Calculations on the N_O–H_i center in α-quartz germanium(IV) oxide (charge 0, C1 symmetry, local vibrational mode: the 3rd highest of 3, a bend or wag of H across its bond to N, in a phonon gap) with r2SCAN meta-GGA (remark: its lab check passed, but had no case like this) yield an isotope shift of the harmonic wavenumber (¹⁵N in place of ¹⁴N at the defect's N) of -7.3 cm-1.

Calculations on an O atom (neighbours Ga at 1.89 Å (which has 4 O), Zn at 1.92 Å (4 O), Zn at 2.04 Å (4 O); 3.27 Å from the defect) at interstitial H (charge -1; as H on metal; nearest metals In at 1.8 Å, In at 1.9 Å, Zn at 2.7 Å, Zn at 3.4 Å and In at 3.4 Å) in a-InGaZnO (In:Ga:Zn = 5:1:3) with HSE06 ΔSCF on r2SCAN geometries (remark: not checked against measurements; a learned potential made the glass; usually not the lowest form at this charge; includes a lasting rearrangement of the glass; without the cell's charged background, about 0.2 eV higher per unit of positive charge) yield a core-level O 1s binding-energy shift (relative to its element's mean in the defect-free film) of 0.08 eV.

With HSE06 on r2SCAN geometries, we obtain for an O atom (bonded to 1 In and 3 Zn at 1.89 to 2.23 Å) in amorphous oxide of In and Zn in the atomic ratio 1:5 (defect-free quenched configuration #6) (remark: such values missed their lab check; a learned potential made the glass) a quadrupole coupling C_Q of ¹⁷O of 5.18 MHz.

With PBEsol on r2SCAN+rVV10 geometries, we obtain for (001)-oriented polar orthorhombic ZrO2 (space group Pca2_1) between short-circuited (0001)-oriented ruthenium electrodes (8 cation layers thick, hcp Ru strained to match the film, abrupt interfaces, single domain, polarization relative to cubic fluorite) (remark: the same calculation in r2SCAN+rVV10 missed its lab check; the electrode is strained by up to 5.5%; includes any change in the interface's bonding) a change in the electron barrier on polarization switching (pointing away from the electrode minus toward it) of -0.44 eV.